Computed values

r2SCAN run on Al_Ga + F near the interface of amorphous HfO2 on amorphous InGaZnO4, d_int = 2.9 Å (in a-InGaZnO4, from interface #1) (remark: one site in one model; not checked against measurements) finished: F binding energy relative to interstitial F 5.0 Å into a-InGaZnO4, positive if bound, EF at the VBM of a-InGaZnO4 = 0.86 eV